Simulation summary

Calculations on IrCl(CO)3(ads) → Ir(CO)3(ads) + Cl(ads) on Ir(111) at a Si precoverage of 7.8 nm⁻² (lateral cell area: 1.03 nm²) with harmonic transition-state theory on r2SCAN+rVV10//rev-vdW-DF2 (remark: the same calculation in rev-vdW-DF2 missed its lab check on clean surfaces' barriers; a bond is so stretched that an adsorbate may be little more than its pieces; it may split as it lands; the surface itself rearranges; may be too fast, as any rise to the separated fragments isn't counted) yield a log10(k_1/s⁻¹), forward step, T = 200 °C of 11.9, a log10(k_1/s⁻¹), forward step, T = 300 °C of 12.0 and a log10(k_1/s⁻¹), forward step, T = 400 °C of 12.1.

With LC-ωPBE-D3(BJ)/SMD//B3LYP-D4, we obtain for Si-Si oxidation by H2SO5(aq) at Si(OH)2-Si (edge of H-passivated Si10 cage, Si(100) cluster model) (multi-step oxidation pathway, 3 extra explicit waters, 1 mol L⁻¹ pre-associated etchant) (remark: this method missed its lab check) a Δ‡G at 25 °C (greatest increase from the reactants or any preceding local minimum) of 95.6 kJ mol⁻¹ and a log₁₀(k_TST/s⁻¹) per bond (25 °C, [preassociated etchant] = 1 M) of -4.0.

Calculations on an added O atom (bonded to 1 Zn at 1.88 Å, 1 Ga at 1.90 Å and 1 In at 2.01 Å; 1.8 Å into the amorphous InGaZnO4 from the interface) at interstitial O (charge -2; 1.8 Å into the amorphous InGaZnO4 from the interface) in a stack of a-SiO2/a-InGaZnO4 stack with PBEsol ΔSCF on HSE06 geometries (remark: atoms' shifts narrowly missed their lab check; one small model of the interface; includes a wider rearrangement of the stack) yield an O 1s BE shift (reference: mean peak position inside the amorphous InGaZnO4, defect absent) of -1.20 eV, an initial-state O 1s CLS vs. the mean line of the defect-free a-InGaZnO4 interior of -1.52 eV and a ΔBE(O 1s), final-state component, w.r.t. avg. BE inside defect-free a-InGaZnO4 of 0.32 eV.

Calculations on a C atom (bonded to 3 H and C; one of 2 alike) of intact adsorbed HNEt2 on amorphous HfO2 with 6.7 OH groups/nm² (adsorbed at an areal density of 0.84/nm²) with r2SCAN on r2SCAN+rVV10 geometries (remark: one small patch, and a learned potential made the glass) yield a ground-state Bader charge of C of 0.03 e, a final-state Bader charge of C, including the core-hole charge of -1.10 e, a Bader electrons gained by the adsorbate upon core-hole creation (overestimates the charge transfer) of 0.09 and an initial-state C 1s CLS range over like atoms (max − min) of 0.25 eV.